vdW-DF run on Ba2Ir3O9 (space group I23), Ru substituting for Ir, 1 in 6 (remark: doubtful: it includes the strain energy of another functional's geometry) finished: substitution energy = -0.70 eV
LDA run on intermetallic CaIrIn4 (space group No. 51), (001) face, 7.4-Å-thick slab finished: electronic density of states near the Fermi level (within about 0.2 eV) = 0.889 states/eV per atom
r²SCAN run on titanium palladium antimonide Ti5PdSb2 (space group No. 140) finished: cell volume per atom = 17.8 Å³/atom
MS0 run on CuFeK2C6N6 (space group No. 2), neutral N vacancy (site 3 of 3), 32 atoms per supercell finished: net magnetic moment of the simulation cell (spin only) = 1 μ_B, highest spin magnetic moment among all atomic sites = 0.665 μ_B
r²SCAN run on Nb3S4 (space group P-3m1), Mo substituting for Nb (site 1 of 2), 1 in 12 (remark: doubtful: it includes the strain energy of another functional's geometry) finished: substitution energy = 1.40 eV
r²SCAN run on intermetallic TiIrPt (space group No. 194) finished: electronic density of states near the Fermi level (within about 0.2 eV) = 0.588 states/eV per atom
r²SCAN+SOC run on ordered CdS0.25Se0.75 (space group No. 25), neutral F interstitial defect, 32-atom host supercell, chemical potentials taken from the elemental phases (remark: doubtful: it includes the strain energy of another functional's geometry) finished: formation energy = -1.86 eV
PET-OMat-S (machine-learned potential) run on ordered Hf0.5Ti0.5Te2 (space group No. 74), Nb atom occupying a Hf lattice site, 1 of 4 replaced finished: substitution energy = 1.40 eV
HSE06 run on calcium platinum aluminum silicide CaPt2AlSi (space group No. 129), neutral C interstitial defect, 30 atoms per supercell finished: electronic density of states near the Fermi level (within about 0.4 eV) = 0.317 states/eV per atom
HSE06 run on intermetallic Ta2WCu (space group No. 123) finished: electronic density of states near the Fermi level (within about 0.2 eV) = 0.705 states/eV per atom, mean Fermi velocity ⟨vF⟩ = 3.507 10⁵ m/s
r²SCAN+D3(BJ) run on HfSn4S2Se8 (space group P3m1) finished: formation energy per atom = -0.69 eV atom⁻¹
PBEsol+D3(BJ) run on corundum-type In2O3 (space group R-3c), (0001) surface, 9.7 Å film finished: conduction band minimum below the vacuum level = 4.81 eV; vs measured: In2O3 (Ia-3): electron affinity 4.5 eV